DFT results

r²SCAN predicts that CoZr7Br6 (R-3) has a shear modulus of 15 GPa and a Young's modulus of 39 GPa.
r²SCAN predicts that Cu3Cd2Ga (P4132) has a shear modulus of 57 GPa and a Young's modulus of 147 GPa.
r²SCAN gives NaSr3Fe8As8 (C2/m) a shear modulus of 29 GPa and a Young's modulus of 74 GPa.
r²SCAN predicts that CoAlGeO5 (P-1) has a shear modulus of 137 GPa and a Young's modulus of 346 GPa.
r²SCAN gives Sc2Zr2C3 (C2/m) a shear modulus of 110 GPa and a Young's modulus of 264 GPa.
r²SCAN predicts that BeAl2SnN4 (Pmn21) has a shear modulus of 116 GPa and a Young's modulus of 288 GPa.
r²SCAN predicts that NaBeAs (P4/nmm) has a shear modulus of 35 GPa and a Young's modulus of 85 GPa.
r²SCAN predicts that GaSi23 (Pm-3n) has a shear modulus of 50 GPa and a Young's modulus of 126 GPa.
r²SCAN gives SmRhIn (P-62m) a shear modulus of 31 GPa and a Young's modulus of 85 GPa.
When Al3BC3 (phase not stated) is measured, the shear modulus is 64 GPa (ceramic) and the Young's modulus is 163 GPa (ceramic). r²SCAN gives Al3BC3 (P-3c1) a shear modulus of 66 GPa and a Young's modulus of 173 GPa.
r²SCAN predicts that La4Si4O13 (P21) has a shear modulus of 47 GPa and a Young's modulus of 123 GPa.
r²SCAN gives Sc4Hf3O12 (R3) a shear modulus of 85 GPa and a Young's modulus of 223 GPa.
r²SCAN predicts that Sr2Y2Cu5Al (R3m) has a shear modulus of 14 GPa and a Young's modulus of 39 GPa.
r²SCAN gives CsNiPd3Te2 (Amm2) a shear modulus of 16 GPa and a Young's modulus of 42 GPa.
r²SCAN predicts that SmCo2Si2 (I4/mmm) has a shear modulus of 104 GPa and a Young's modulus of 253 GPa.
r2SCAN+rVV10 gives Rb3InSb2 (Ibam) a shear modulus of 7 GPa and a Young's modulus of 18 GPa.
r²SCAN gives CaBe8C3N2 (P-3m1) a shear modulus of 197 GPa and a Young's modulus of 440 GPa.
r²SCAN gives BiFeBr4 (P4/nnc) a shear modulus of 4 GPa and a Young's modulus of 10 GPa.
r²SCAN predicts that Ca3MgBi2I2 (Cc) has a shear modulus of 14 GPa and a Young's modulus of 36 GPa.
r²SCAN gives BeSiAs2 (P-4m2) a shear modulus of 64 GPa and a Young's modulus of 154 GPa.
r²SCAN predicts that BaNb2O4 (P212121) has a shear modulus of 65 GPa and a Young's modulus of 171 GPa.
r2SCAN+rVV10 predicts that Ti9W2O24 (C2) has a shear modulus of 62 GPa and a Young's modulus of 161 GPa.
r²SCAN gives Hf4Ta4Si9P3S4 (P4mm) a shear modulus of 97 GPa and a Young's modulus of 239 GPa.
r2SCAN+U+rVV10 predicts that Mg2In2Se5 (R3m) has a shear modulus of 17 GPa and a Young's modulus of 44 GPa.